Crystal, Space group, experiment, Functional, Remark, Calculated band gap [eV]
Cs2ZnGe3S8, P21/c, Cs2ZnGe3S8 (phase not stated): band gap = 3.32 eV, SCAN, it relaxed far from the starting structure, 2.5